[HSE06 hybrid DFT] Ga2BaAs2 (P2_1/c): calculated minimum vertical gap between the valence and conduction bands = 1.85 eV